At the rev-vdW-DF2//r²SCAN+rVV10 level, the ligand transfer F* + Al(CH3)3 → CH3* + AlF(CH3)2, which hands CH3 to a top Hf atom (originally bonded to 6 F; already with 2 CH3 in place of as many F) on (100) HfF4 surface (1.52 nm² cell) (remark: r2SCAN+rVV10 missed its lab check on barriers; a higher saddle may lie on the way; a lower path may exist; the barrier may be largely the molecule's release from another site; the ligand ends on another atom; the product has a lower form; the saddle covers only part of the step; the saddle may be that of another motion) shows an overall activation energy with desorption included, taken as the largest climb from any state to a later one of 2.26 eV.
At the HSE06-D3(BJ)//r²SCAN+rVV10 level, the etch step *OH + *OH → *O + H2O(g) (H2O forming from OH and a neighbouring OH; once the site has reacted with 2 HCl) on bare bixbyite In2O3(111) (1.78 nm² cell) (remark: not checked against measurements; a better way to the gas may need less; the initial surface may have a lower form) shows an effective barrier (largest energy rise from an earlier to a later state along the pathway, including desorption) of 2.66 eV.